Computed values

Calculations on the etch step (*Si)3SiH + HF(g) + H2O(g) → (*Si)3SiF + H2(g) + H2O(g) (HF replacing H, with H2O as the proton's relay) on Si(111), with one H on each top Si atom (1.15 nm² cell) with transition-state theory on r2SCAN+rVV10 (remark: this method missed its lab check on barriers) yield a log10 of the rate constant of crossing the barrier in s⁻¹ (from the adsorbed state, 25 °C) of -7.0, a log10 of the rate constant of crossing the barrier in s⁻¹ (from the adsorbed state, 250 °C) of 0.4 and a log10 of the rate constant of crossing the barrier in s⁻¹ (from the adsorbed state, 600 °C) of 4.3. With transition-state theory on HSE06-D3(BJ)//r2SCAN+rVV10, we obtain for the etch step (*O)3Si(CH3) + HF(g) + NH3(g) → (*O)2SiF(CH3) + *OH + NH3(g) (HF breaking the Si-O back bond, with NH3 as the proton's relay) on a-SiO2 surface at a coverage of 4.1 Si-CH3 nm⁻² (at the Si that starts bonded to O at 1.62, O at 1.64, O at 1.67 and C at 1.85 Å, whose 1.62 Å bond breaks, 1.45 nm² cell) (remark: r2SCAN+rVV10 missed its lab check on barriers; may include the release of crowding strain; one patch of a glass that a learned potential made; one site of one small amorphous model; the products lie above the transition state) a log10 of the rate constant of crossing the barrier in s⁻¹ (from the adsorbed state, 25 °C) of -0.7, a log10 of the rate constant of crossing the barrier in s⁻¹ (from the adsorbed state, 250 °C) of 4.5 and a log10 of the rate constant of crossing the barrier in s⁻¹ (from the adsorbed state, 600 °C) of 7.3. With transition-state theory on HSE06-D3(BJ)//r2SCAN+rVV10 with a CCSD(T) cluster correction, we obtain for the reaction Br* + H* → HBr(g) (recombinative desorption) at two bonded surface atoms (Ge-Br and Ge-H) on otherwise H-terminated Si(110) (1.25 nm² cell) (remark: r2SCAN+rVV10 missed its lab check on barriers; the products lie above the transition state) a log10 of the rate constant of crossing the barrier in s⁻¹ (400 °C) of -2.8, a log10 of the rate constant of crossing the barrier in s⁻¹ (600 °C) of 0.9, a log10 of the rate constant of crossing the barrier in s⁻¹ (800 °C) of 3.2 and a log10 of the rate constant of crossing the barrier in s⁻¹ (1000 °C) of 4.8.